Computed values

[Bi(C₂O₄)(OH)(H₂O)₃] in water, pentagonal pyramidal, singlet, ligand bound by 2 carboxyl O; ligand, in any protonation state: oxalate; B3LYP-D4/C-PCM with 12 explicit outer waters; mean bond length from Bi to the ligand's carboxyl O 2.407 Å; mean bond length from Bi to hydroxide 2.144 Å; mean bond length from Bi to water 2.525 Å; number of hydrogen bonds donated to the outer waters 6; number of hydrogen bonds accepted from the outer waters 5